Computed values

harmonic transition-state theory on RPBE//rev-vdW-DF2 predicts that the elementary step TiNCl3* → TiCl3* + N* over the TiN(100) facet terminated by both nitrogen and titanium has a lg(k_fwd/s⁻¹) at 200 °C of -14.4, a lg(k_fwd/s⁻¹) at 300 °C of -9.6, a lg(k_fwd/s⁻¹) at 400 °C of -6.2 and a log₁₀(k_−1/s⁻¹), reverse step, per site with θ = 1 for each reacting adsorbate, T = 300 °C of 11.0.
RPBE at r2SCAN's lattice gives the Hf(Zr)–H(i) pair in monoclinic zirconium oxide (charge +1, C1 symmetry) a H–O bond length at the defect of 0.983 Å and a H···A distance (A = nearest acceptor faced by the defect H, here O) of 1.961 Å.
ωB97X-D3(BJ) gives the transition state for the gas-phase protolysis reaction NbCl5 + N2H4 → Nb(NH2NH)Cl4 + HCl (singlet path, step 1 of 2) a magnitude of the imaginary wavenumber of 58 1/cm, a bond length d_Cl–H of the additional bond between the two reacting species of 2.00 Å, a Mayer bond index of the additional Cl–H bond joining the two reactants of 0.24 and a Hirshfeld charge of the first reactant fragment of -0.34 e.
RPBE//r2SCAN+rVV10 gives the reaction Cu(acac)* + Cl* → Cu vacancy + CuCl(acac)(g) at a top Cu atom (originally bonded to 4 Cl) on (001) CuCl2 (1.67 nm² cell) (remark: not checked against measurements; a lower magnetic state may exist; its electronic state is in doubt) an energy cost of releasing the etch product from the surface into the gas phase of -0.07 eV.
HSE06 on r2SCAN geometries gives an O atom (neighbours Ga at 1.84 Å (which has 4 O), Zn at 2.00 Å (4 O), In at 2.27 Å (5 O), In at 2.29 Å (5 O); 2.46 Å from the defect) at an O vacancy (charge +1; the missing O was bonded to 3 In and 1 Ga; nearest metals In at 1.9 Å, In at 2.0 Å, Ga at 2.4 Å, In at 2.8 Å and Zn at 3.3 Å) in amorphous indium gallium zinc oxide with an atomic ratio of In:Ga:Zn = 2:1:1 (remark: not checked against measurements; a learned potential made the glass; it may ionize in a larger cell; this form is never the stable one in HSE06) a ¹⁷O a_iso of -70.2 MHz, a principal ¹⁷O HFCC (smallest in magnitude) of -62.3 MHz, a principal value of A(¹⁷O) with the second-largest magnitude of -62.5 MHz and a ¹⁷O hyperfine principal value (largest in magnitude) of -85.8 MHz.
B2GP-PLYP-D3(BJ)//ωB97X-D3(BJ) predicts that neutral loss of SiH3 on electron ionization of gaseous AlH2(SiH3) (products: AlH2⁺ + SiH3 + 2 e⁻) (remark: not checked against measurements) has a thermochemical reaction threshold ΔE(0 K) of 9.98 eV.
HSE06-D3//r2SCAN+rVV10 gives the O3/Si0.5Ge0.5(100) adsorption system, clean p(2×2) substrate with buckled dimers (coverage 0.82 per nm², intact) (remark: the same calculation in r2SCAN+rVV10 missed its lab check; one random arrangement of the alloy; at best metastable, as a reacted form is lower in r2SCAN+rVV10) an adsorption energy (negative if bound) of -4.36 eV.
r2SCAN gives Ni on La's site in hexagonal La2O3 (space group P-3m1) a shortest Ni–O separation, defect charge -2 of 1.91 Å, a Δr(Ni) from the lattice site, q = -2 of 1.17 Å, a shortest Ni–O separation, defect charge -3 of 1.85 Å and a Δr(Ni) from the lattice site, q = -3 of 1.31 Å.
r2SCAN-D4//rev-vdW-DF2 gives the sublimation Cu4(C3H5O2)4(s) → Cu4(C3H5O2)4(g) (C3H5O2 has SMILES CCC(=O)[O-]) (molecular crystal, space group P-1, 2 formula units per primitive cell, an ordered model of a disordered crystal) (remark: the same calculation in rev-vdW-DF2 missed its lab check on differences between like compounds; the crystal's bond lengths may be wrong, to judge by measurements) a sublimation energy at 0 K without ZPE of 194.6 kJ/mol, an approximate solid-to-gas enthalpy change at 298 K (static energy change − 2RT) of 189.7 kJ/mol and a D4 contribution to ΔE_sub (static) of 104.7 kJ/mol.
PBE0-D3(BJ)//ωB97X-D3(BJ) gives the gas-phase reaction Si(CH3)3(NHSi(CH3)3) + SiCl(OSiH3)3 → SiCl(CH3)3 + Si(CH3)3(NHSi(OSiH3)3) (second reactant: a molecular model of a chloride; surface modeled: silica) (remark: not checked against measurements; part of the path wasn't followed, so the barrier may be higher) an activation enthalpy at 298 K relative to the separated reactants on the singlet surface of 70.4 kJ/mol.
HSE06 gives W on B's site in h-BN (space group P63/mmc) (remark: spin-orbit coupling matters here, and is left out; less sure for a partly filled d or f shell; the host's gap may be too narrow) an ε(+2/+1) − E_v of 0.97 eV, an E_c − ε(+2/+1) of 4.55 eV, an ε(+1/0) − E_v of 3.07 eV, a donor ionization energy (+1/0) of 2.44 eV, an acceptor ionization energy (0/-1) of 3.79 eV and an E_c − ε(0/-1) of 1.73 eV.
RPBE-D3//r2SCAN+rVV10 gives SiH4 on 1 ML OH-capped Si(111) (one OH atop each top Si) (coverage 0.87 per nm², intact) (remark: not checked against measurements; an idealized termination) an adsorption energy (negative if bound) of -0.19 eV.
PBEsol predicts that fcc copper bicrystal with a Σ3 (111) symmetric tilt boundary, common axis [1-10] (remark: the same calculation in r2SCAN missed its lab check; sensitive to the k-points) has a GBE (grain boundary energy) of 0.020 J m⁻².
r2SCAN predicts that the N(O)–Si(Ga) pair in indium gallium zinc oxide (space group P2/m, No. 10) (Ga and Zn ordered in rows, charge +2, C1 symmetry, local vibrational mode: the 2nd highest of 3) has a proportion of the vibrational mode's kinetic energy localised on the silicon of the defect of 0.40, a squared amplitude of the normalised mass-weighted eigenvector on one O atom at a distance of 1.65 Å from the defect Si of 0.27, a squared amplitude of the normalised mass-weighted eigenvector on one O atom at a distance of 1.66 Å from the defect Si of 0.23 and a proportion of the vibrational mode's kinetic energy localised on the nitrogen of the defect of 0.07.
one-shot HSE06 on r2SCAN+rVV10 orbitals and geometries predicts that a free-standing (100) film of 6 cation layers cut from monoclinic (P21/c) HfO2 (with 2 × (O replaced by NH) on each face per 27 Å² cell) (remark: not checked against measurements; sensitive to the arrangement of H) has a change in ionization potential relative to the bare film (from the bulk VBM, averaged over both surfaces) of -1.77 eV.
HSE06 gives Li-Ti co-doped wurtzite AlN with 2.08% Li and 4.17% Ti on the cation sites (stress-free, one quasi-random Al45Ti2LiN48 cell) a static dielectric constant perpendicular to c at fixed strain of 8.12 and a static dielectric constant along c at fixed strain of 9.88.